Computed values

[r2SCAN] GaAuNi3La (P2/m): density of states at the Fermi energy = 0.60 per eV per atom
[r2SCAN] Sn4Mn4Pr3 (Immm): density of states at the Fermi energy = 0.52 per eV per atom
[r2SCAN] Sc2Y9La (P4/mmm): density of states at the Fermi energy = 1.18 per eV per atom
[r2SCAN] Al9Co8Ti13 (R3m): density of states at the Fermi energy = 0.31 per eV per atom